DFT results

| Crystal | Case | Functional | Remark | pre-reactive complex energy relative to the separated reactants (free molecule and empty glass) [eV] |
|---|---|---|---|---|
| Hf2Si2O5N2 (amorphous) | reaction Si-O + H2 → Si-H + H-O of one molecule with one Si-O bond, at a 1.66 Å bond chosen as representative, where the Si under attack is bound to 2 O and 2 N and the departing O to 1 Si and 2 Hf, that O having back bonds at 92° and 97° to the bond | r²SCAN+rVV10 | not checked against measurements; a learned potential made the glass; the search is unsure in glasses with a metal | 0.90 |
| amorphous GeSe2 | reaction Ge-Se + H2O → Ge-OH + H-Se of one molecule with one Ge-Se bond, at one 2.4 Å bond picked for a low product, with the attacked Ge bonded to 4 Se, and the leaving Se to 1 Se and 1 Ge at an angle of 108° to the bond | PBE0-D3(BJ) on r²SCAN+rVV10 geometries | not checked against measurements; a learned potential made the glass | -0.15 |
| borophosphosilicate glass with three B and two P to 14 Si (modelled as Si28B6P4O75) | reaction B-O + CH3OH → B-OCH3 + H-O of one molecule with one B-O bond, at one 1.35 Å bond picked as typical, with the attacked B bonded to 3 O, and the leaving O to 1 B and 1 Si at an angle of 149° to the bond | r²SCAN+rVV10 | not checked against measurements; the glass is a bond-switching model; the energy may include a settling of the glass | -0.09 |
| OSG (SiCOH) with a Si-CH2-Si to Si-O-Si ratio of 1:3 (Si32C16O48H32 cell) | reaction Si-O + H2S → Si-SH + H-O of one molecule with one Si-O bond, attack at the Si of one SiO4 unit, 1.62 Å bond taken as typical, leaving O shared by 2 Si with a bridging angle of 136° | r²SCAN on r²SCAN+rVV10 geometries | not checked against measurements; the glass is a bond-switching model | 0.69 |